First-principles data

We ran EAM (force field) on tetragonal PdCo2Pt [P4mm] and found that its lowest zone-center optical phonon frequency (negative if imaginary) is 98.49 cm-1.
When rhombohedral ordered Cd0.75Hg0.25S [R3m] is calculated with r2SCAN0, the atomic volume is 25 A^3/atom.
When rhombohedral LaCsSe2 [R-3m] is calculated with DFT (r2SCAN), the directionally averaged hole effective mass (harmonic mean) is 0.687 m₀.
When monoclinic HgSbP [Cm] (+1.6% uniaxial strain along [010]) is calculated with HSE12s, the electronic density of states near the Fermi level (within about 0.2 eV) is 0.094 states/eV per atom.
When Sn3Pb3Si2 [P3m1] is calculated with hybrid DFT (HSE06), the atomic volume is 33 A^3/atom.
We ran DFT (PBEsol) on orthorhombic Bi3AlGa2 [Pmm2] and found that its formation enthalpy is 0.1 eV/atom.
When triclinic Sn2Ge3C5Si2 [P1] is calculated with SevenNet-0 (machine-learned potential), the Hill shear modulus is 43.47 GPa, the isotropic Young's modulus in the Voigt–Reuss–Hill (VRH) scheme is 114.9 GPa, the maximum zone-centre vibrational frequency of the computational cell is 872.0 cm-1, the ν (Hill average) is 0.322, the longitudinal sound velocity vl (polycrystalline) is 5.497 km/s and the shear sound speed (polycrystalline) is 2.817 km/s.
When Ta4Pt [Fmmm] is calculated with DFT (r2SCAN) (remark: without LO-TO splitting), the highest phonon wavenumber at q = 0 (without LO–TO splitting) is 173 cm-1.
When C40 tantalum digermanide (+0.75% shear strain between [0001] and [1-100]) is calculated with vdW-DF-C09, the electronic density of states near the Fermi level (within about 0.2 eV) is 0.367 states/eV per atom, the E_strained − E_unstrained is 0.305 meV/atom and the shear stress is 0.806 GPa.
When L12-ordered Pt3Co is calculated with DFT (r2SCAN) (remark: doubtful), the electronic density of states near the Fermi level (within about 0.2 eV) is 0.798 states/eV per atom, the mean Fermi velocity ⟨vF⟩ is 4.164 10⁵ m/s and the spin polarization P close to the Fermi level is -12.87 %.
We ran vdW-DF-cx on orthorhombic Ga2Ta3B2 [Immm] and found that its calculated bandgap energy is 0.0 eV.
When monoclinic Hf3Ca2O8 [C2/m] is calculated with MS0 (remark: doubtful), the directionally averaged hole effective mass (harmonic mean) is 2.006 m₀.